Within r2SCAN, YCu$_{2}$Al$_{3}$ (space group P6/mmm) (+1.5% shear, axes [0001] and [11$\bar{2}$0]) is found to have a frequency of the lowest Γ-point optical mode (negative values denote imaginary frequencies) of 125.7 cm^-1.
Within r2SCAN, Ba2Mg2SeS3 (space group Pmm2) is found to have a lattice parameter a of 4.286 angstrom, a lattice constant b of 5.091 angstrom, a lattice constant c of 9.631 angstrom, a crystallographic density D$_{x}$ of 3.938 g/cm^3, a mean NN distance of 2.690 angstrom and a smallest first-neighbour distance of magnesium of 2.478 angstrom.
Hg$_{3}$Ga$_{3}$Te$_{2}$SeI$_{3}$ (space group P31m) was studied in PET-OMat-S+D3(BJ) (machine-learned potential), where its heat of formation equals -0.42 eV/atom.
Within HSE06, Cs$_{2}$NaAlBr$_{6}$ (space group Fm$\bar{3}$m) is found to have an electron effective mass of 0.35 m_e.
half-Heusler HfCoBi (space group F-43m) was studied in PET-OMat-S (machine-learned potential), where its shear modulus (VRH average) equals 68.79 GPa, its aggregate Young's modulus Y (VRH) equals 173.1 GPa, its c$_{11}$ equals 241.2 GPa, its c$_{12}$ equals 58.60 GPa, its c$_{44}$ equals 56.84 GPa and its Poisson's ratio (Voigt–Reuss–Hill average) equals 0.259.
K$_{2}$ThCu$_{2}$S$_{4}$ (space group C2/m) was studied in HSE06, where its smallest first-neighbour distance of sulfur equals 2.373 angstrom and its maximum distance from S to its first-shell neighbors equals 2.428 angstrom.
Within HISS, MoN (space group P6$_{3}$/mmc) (+2.4% biaxial strain parallel to (11$\bar{2}$0)) is found to have a DOS near E$_{F}$ (about ±0.2 eV) of 0.262 states/eV per atom, a total energy per atom referenced to zero strain of 30.46 meV atom⁻¹ and an average in-plane stress (σ$_{xx}$ + σ$_{yy}$)/2 (tensile > 0) of 19.62 GPa.
Within r2SCAN, Lu$_{6}$CoRhNi$_{4}$ (space group I4/mmm) is found to have a crystallographic density D$_{x}$ of 11.25 g/cm^3, a mean NN distance of 2.837 angstrom, a lattice parameter a of 4.659 angstrom, a lattice constant c of 19.67 angstrom, an average nearest-neighbor distance around Rh (CN = 8) of 2.859 angstrom and an average nearest-neighbor distance around Co (CN = 8) of 2.859 angstrom.